Compound; Symmetry; Theory; Remark; Net moment [μB/atom]
tetragonal Bi1 O2 Sm2; I4/mmm; r2SCAN+rVV10; 4f moments left out; 0.00
tetragonal La3 Zn2; I4/mmm; r2SCAN; the magnetic order is undecided; 0.10
trigonal Co5 Fe1; P-3m1; r2SCAN; -; 2.06
tetragonal In1 La5 Se4; I4/m; r2SCAN+rVV10; -; 0.00
TiRh7; Fm-3m; r2SCAN; -; 0.00
AlTaO4; C2/m; HSE06; -; 0.00
CdZnSn2As4; I-4; HSE06+D3; -; 0.00
monoclinic Ga21 Ho4 Ni10; C2/m; r2SCAN; 4f moments left out; 0.00
triclinic C8 Hf15 N8 Pt1; P1; r2SCAN; -; 0.00
Hf3NbMn8; P3m1; r2SCAN; -; 0.00
triclinic Bi24 Nb1 Sb7 Se48; P1; r2SCAN+rVV10; the magnetic order is undecided; 0.03
triclinic Ca4 O11 Ti4; P1; r2SCAN; -; 0.10
cubic Au1 In1 Zr1; F-43m; r2SCAN; -; 0.00
tetragonal Cd2 S4 Sn1; I-42m; r2SCAN; -; 0.00
orthorhombic Ag1 Al1 Hg2 S4; Pmn21; HSE06; -; 0.00
orthorhombic In5 Si1; Cmmm; r2SCAN; -; 0.00